Calculated properties

## clean Ru(0001), reaction [C3H8N]* + HfCp(NMe2)3 → NMe2* + [C3H8N]Hf(C5H5)(NMe2)2* (HfCp(NMe2)3 = (cyclopentadienyl)tris(dimethylamido)hafnium) at a full inhibitor layer of trimethylamine (bound by NMe3 → C3H8N* + ½ H2; 3.2 per nm²), 1.57 nm² surface unit cell
rev-vdW-DF2//r2SCAN+rVV10 results
remark: not checked against measurements
final-state energy with products adsorbed, relative to reactants at infinite separation: 0.87 eV

## clean Mo(110), reaction [C4H7O]* + MoCl5 → Cl* + [C4H7O]MoCl4* at a full inhibitor layer of butanal (bound by butanal → C4H7O* + ½ H2; 5.9 per nm²), less one molecule per cell,, 1.54 nm² surface unit cell
r2SCAN+rVV10 results
remark: not checked against measurements
final-state energy with products adsorbed, relative to reactants at infinite separation: -2.09 eV